First-principles data

| Formula | Space group | Theory | Calculated least direct gap [eV] |
|---|---|---|---|
| ordered CaMg0.5Hg0.5S2 | P-3m1 | HSE06 | 3.23 |